First-principles data

Task: estimate the binary-encounter-Bethe (BEB) theory on Hartree-Fock orbitals with an ωB97M-V threshold result for gaseous In(vinyl)3 (name: trivinylindium) (remark: not checked against measurements).
Answer: peak electron-impact TICS 18.9 Å² and electron energy at the peak of the ionisation cross section 72 eV

Task: estimate the binary-encounter-Bethe (BEB) theory on Hartree-Fock orbitals with an ωB97M-V threshold result for gaseous SnCl3(dmae) (name: trichloro(2-dimethylaminoethoxo)tin) (remark: not checked against measurements).
Answer: peak electron-impact TICS 25.0 Å² and electron energy at the peak of the ionisation cross section 76 eV

Q: What does binary-encounter-Bethe (BEB) theory on Hartree-Fock orbitals with an ωB97M-V threshold give for gaseous Mo(CO)3(PH3) (name: tricarbonyl(phosphine)molybdenum) (remark: not checked against measurements; Hartree-Fock's electronic state may differ from DFT's)?
A: The peak electron-impact TICS is 18.3 Å² and the electron energy at the peak of the ionisation cross section is 78 eV.

Q: What does binary-encounter-Bethe (BEB) theory on Hartree-Fock orbitals with an ωB97M-V threshold give for gaseous InOF (name: fluorooxoindium) (remark: not checked against measurements)?
A: The peak electron-impact TICS is 6.78 Å² and the electron energy at the peak of the ionisation cross section is 96 eV.

Task: estimate the binary-encounter-Bethe (BEB) theory on Hartree-Fock orbitals with an ωB97M-V threshold result for gaseous TaI2 (name: tantalum diiodide) (remark: not checked against measurements; Hartree-Fock's electronic state may differ from DFT's; a ground state's spin is unsure).
Answer: peak electron-impact TICS 16.5 Å² and electron energy at the peak of the ionisation cross section 53 eV

Q: What does binary-encounter-Bethe (BEB) theory on Hartree-Fock orbitals with an ωB97M-V threshold give for gaseous BMe(OEt) (name: ethoxo(methyl)boron) (remark: not checked against measurements)?
A: The peak electron-impact TICS is 11.6 Å² and the electron energy at the peak of the ionisation cross section is 78 eV.

Task: estimate the binary-encounter-Bethe (BEB) theory on Hartree-Fock orbitals with an ωB97M-V threshold result for gaseous GeMe3(SMe) (name: (methanethiolato)trimethylgermane) (remark: not checked against measurements).
Answer: peak electron-impact TICS 18.9 Å² and electron energy at the peak of the ionisation cross section 68 eV

Task: estimate the binary-encounter-Bethe (BEB) theory on Hartree-Fock orbitals with an ωB97M-V threshold result for gaseous Hf(MeCp)2Me (name: methylbis(methylcyclopentadienyl)hafnium) (remark: not checked against measurements; Hartree-Fock's electronic state may differ from DFT's).
Answer: peak electron-impact TICS 35.0 Å² and electron energy at the peak of the ionisation cross section 71 eV

Q: What does binary-encounter-Bethe (BEB) theory on Hartree-Fock orbitals with an ωB97M-V threshold give for gaseous SnMe3F (name: fluorotrimethyltin) (remark: not checked against measurements)?
A: The peak electron-impact TICS is 13.1 Å² and the electron energy at the peak of the ionisation cross section is 76 eV.

Q: What does binary-encounter-Bethe (BEB) theory on Hartree-Fock orbitals with an ωB97M-V threshold give for gaseous Sc(MeCp)3 (name: tris(methylcyclopentadienyl)scandium) (remark: not checked against measurements; Hartree-Fock's electronic state may differ from DFT's)?
A: The peak electron-impact TICS is 43.9 Å² and the electron energy at the peak of the ionisation cross section is 73 eV.

Task: estimate the binary-encounter-Bethe (BEB) theory on Hartree-Fock orbitals with an ωB97M-V threshold result for gaseous PI2 (name: phosphorus diiodide) (remark: not checked against measurements).
Answer: peak electron-impact TICS 14.0 Å² and electron energy at the peak of the ionisation cross section 54 eV

Task: estimate the binary-encounter-Bethe (BEB) theory on Hartree-Fock orbitals with an ωB97M-V threshold result for gaseous WF4 (name: tungsten tetrafluoride) (remark: not checked against measurements; Hartree-Fock's electronic state may differ from DFT's).
Answer: peak electron-impact TICS 7.43 Å² and electron energy at the peak of the ionisation cross section 116 eV

Q: What does binary-encounter-Bethe (BEB) theory on Hartree-Fock orbitals with an ωB97M-V threshold give for gaseous GeMe3(NEtMe) (name: (ethylmethylamino)trimethylgermane) (remark: not checked against measurements)?
A: The peak electron-impact TICS is 22.6 Å² and the electron energy at the peak of the ionisation cross section is 73 eV.

Q: What does binary-encounter-Bethe (BEB) theory on Hartree-Fock orbitals with an ωB97M-V threshold give for gaseous YH(OMe)2 (name: hydridodimethoxoyttrium) (remark: not checked against measurements; Hartree-Fock's electronic state may differ from DFT's)?
A: The peak electron-impact TICS is 13.4 Å² and the electron energy at the peak of the ionisation cross section is 79 eV.

Q: What does binary-encounter-Bethe (BEB) theory on Hartree-Fock orbitals with an ωB97M-V threshold give for gaseous InH3(SMe2) (name: (dimethyl sulfide)trihydridoindium) (remark: not checked against measurements)?
A: The peak electron-impact TICS is 14.6 Å² and the electron energy at the peak of the ionisation cross section is 70 eV.

Task: estimate the binary-encounter-Bethe (BEB) theory on Hartree-Fock orbitals with an ωB97M-V threshold result for gaseous ReO2H (name: hydridodioxorhenium) (remark: not checked against measurements; its ionization threshold is unsure; Hartree-Fock's electronic state may differ from DFT's; a ground state's spin is unsure).
Answer: peak electron-impact TICS 6.93 Å² and electron energy at the peak of the ionisation cross section 92 eV

Q: What does binary-encounter-Bethe (BEB) theory on Hartree-Fock orbitals with an ωB97M-V threshold give for gaseous AlMe(SMe) (name: (methanethiolato)(methyl)aluminium) (remark: not checked against measurements)?
A: The peak electron-impact TICS is 13.3 Å² and the electron energy at the peak of the ionisation cross section is 62 eV.

Task: estimate the binary-encounter-Bethe (BEB) theory on Hartree-Fock orbitals with an ωB97M-V threshold result for gaseous SiMe(OSiH3) (name: methyl(siloxo)silicon) (remark: not checked against measurements).
Answer: peak electron-impact TICS 11.5 Å² and electron energy at the peak of the ionisation cross section 68 eV

Q: What does binary-encounter-Bethe (BEB) theory on Hartree-Fock orbitals with an ωB97M-V threshold give for gaseous Hf(NMe2)3(NEtMe) (name: tris(dimethylamido)(ethylmethylamido)hafnium) (remark: not checked against measurements; Hartree-Fock's electronic state may differ from DFT's)?
A: The peak electron-impact TICS is 38.3 Å² and the electron energy at the peak of the ionisation cross section is 76 eV.

Q: What does binary-encounter-Bethe (BEB) theory on Hartree-Fock orbitals with an ωB97M-V threshold give for gaseous n-Si4H10 (name: tetrasilane)?
A: The peak electron-impact TICS is 16.9 Å².

Q: What does binary-encounter-Bethe (BEB) theory on Hartree-Fock orbitals with an ωB97M-V threshold give for gaseous GaHCl (name: chlorohydridogallium) (remark: not checked against measurements)?
A: The peak electron-impact TICS is 6.81 Å² and the electron energy at the peak of the ionisation cross section is 67 eV.

Task: estimate the binary-encounter-Bethe (BEB) theory on Hartree-Fock orbitals with an ωB97M-V threshold result for gaseous GeCl2(OH) (name: dichloro(hydroxo)germanium) (remark: not checked against measurements).
Answer: peak electron-impact TICS 10.5 Å² and electron energy at the peak of the ionisation cross section 74 eV

Q: What does binary-encounter-Bethe (BEB) theory on Hartree-Fock orbitals with an ωB97M-V threshold give for gaseous SnCl4(NCMe) (name: (acetonitrile)tetrachlorotin) (remark: not checked against measurements)?
A: The peak electron-impact TICS is 21.3 Å² and the electron energy at the peak of the ionisation cross section is 72 eV.

Task: estimate the binary-encounter-Bethe (BEB) theory on Hartree-Fock orbitals with an ωB97M-V threshold result for gaseous RuCl2(CO) (name: carbonyldichlororuthenium) (remark: not checked against measurements; Hartree-Fock's electronic state may differ from DFT's).
Answer: peak electron-impact TICS 12.9 Å² and electron energy at the peak of the ionisation cross section 79 eV

Q: What does binary-encounter-Bethe (BEB) theory on Hartree-Fock orbitals with an ωB97M-V threshold give for gaseous GaH(OH2) (name: aquahydridogallium) (remark: not checked against measurements)?
A: The peak electron-impact TICS is 6.57 Å² and the electron energy at the peak of the ionisation cross section is 66 eV.

Task: estimate the binary-encounter-Bethe (BEB) theory on Hartree-Fock orbitals with an ωB97M-V threshold result for gaseous GaMe2(NEtMe) (name: (ethylmethylamido)dimethylgallium) (remark: not checked against measurements).
Answer: peak electron-impact TICS 19.4 Å² and electron energy at the peak of the ionisation cross section 75 eV

Task: estimate the binary-encounter-Bethe (BEB) theory on Hartree-Fock orbitals with an ωB97M-V threshold result for gaseous Fe(CO)3(N2) (name: tricarbonyl(dinitrogen)iron) (remark: not checked against measurements; Hartree-Fock's electronic state may differ from DFT's).
Answer: peak electron-impact TICS 13.0 Å² and electron energy at the peak of the ionisation cross section 102 eV

Q: What does binary-encounter-Bethe (BEB) theory on Hartree-Fock orbitals with an ωB97M-V threshold give for gaseous Mo(NtBu)2F2 (name: bis(tert-butylimido)difluoromolybdenum) (remark: not checked against measurements; Hartree-Fock's electronic state may differ from DFT's)?
A: The peak electron-impact TICS is 28.8 Å² and the electron energy at the peak of the ionisation cross section is 84 eV.

Q: What does binary-encounter-Bethe (BEB) theory on Hartree-Fock orbitals with an ωB97M-V threshold give for gaseous AlMe2(SH) (name: dimethyl(sulfanyl)aluminium) (remark: not checked against measurements)?
A: The peak electron-impact TICS is 12.9 Å² and the electron energy at the peak of the ionisation cross section is 65 eV.

Task: estimate the binary-encounter-Bethe (BEB) theory on Hartree-Fock orbitals with an ωB97M-V threshold result for gaseous GeCl3(acac) (name: (acetylacetonato)trichlorogermane) (remark: not checked against measurements).
Answer: peak electron-impact TICS 24.6 Å² and electron energy at the peak of the ionisation cross section 78 eV

Task: estimate the binary-encounter-Bethe (BEB) theory on Hartree-Fock orbitals with an ωB97M-V threshold result for gaseous ZnEt2(SMe2) (name: (dimethyl sulfide)diethylzinc) (remark: not checked against measurements).
Answer: peak electron-impact TICS 23.8 Å² and electron energy at the peak of the ionisation cross section 73 eV

Q: What does binary-encounter-Bethe (BEB) theory on Hartree-Fock orbitals with an ωB97M-V threshold give for gaseous c-C4F6 (name: hexafluorocyclobutene)?
A: The peak electron-impact TICS is 10.7 Å².